DFT results

r2SCAN meta-GGA run on tetragonal V2Au3 (P4/nmm) finished: free-carrier plasma energy without interband screening = 2.64 eV, smallest eigenvalue of the unscreened plasma frequency tensor = 0.55 eV, lowest-energy plasmon = 11.24 eV, solar absorptivity of the opaque material = 48 %, T_vis of a 10 nm film = 22 %, hyperbolic bandwidth = 0.00 eV
r2SCAN meta-GGA run on tetragonal Mg6RhZn (I4/mmm) (remark: metallic, and in good metals electrons carry most of the heat) finished: B/G ratio = 1.70, compressional wave velocity = 5.35 km s⁻¹, shear sound velocity = 3.07 km s⁻¹, mean sound velocity vm = 3.41 km s⁻¹, Debye temperature (ΘD) = 382 K, glass limit of κ_lat = 0.90 W/(m K)